First-principles data

crystal  space group  case  theory  result
AlBN2  -  two-dimensional structure  GGA-PBEsol  average nearest-neighbour interatomic distance 1.535 Å; geometric thickness (center to center of the outermost atoms) 0.000 Å; average nearest-neighbor distance around B (CN = 3) 1.507 Å; average nearest-neighbor distance around Al (CN = 3) 1.759 Å
CuCrSe2  R3m  (11-20) surface, 3.7 Å film  GGA-PBEsol  average nearest-neighbour interatomic distance 2.354 Å; distance between the top and bottom atomic planes of the slab 2.412 Å; minimum atomic pair distance r_min 2.344 Å
trigonal Ge2Sb2Se5  P-3m1, trigonal  two-dimensional structure, 1L  rev-vdW-DF2  average nearest-neighbour interatomic distance 2.806 Å; geometric thickness (center to center of the outermost atoms) 13.43 Å; unit cell dimension a 4.014 Å
trigonal TaNbC (11-20)  P3m1, trigonal  slab thickness = 4.7 Å  GGA-PBE  average nearest-neighbour interatomic distance 2.105 Å; distance between the top and bottom atomic planes of the slab 3.001 Å; minimum atomic pair distance r_min 2.070 Å